DFT results

Task: estimate the DFT (r2SCAN) result for Fe4RuIrAl6 in I4/mmm (remark: doubtful: the cell and its end members may not have kept one structure).
Answer: mixing enthalpy with respect to P4/mmm Fe2IrAl3 and P4/mmm Fe2RuAl3 -18.73 meV atom⁻¹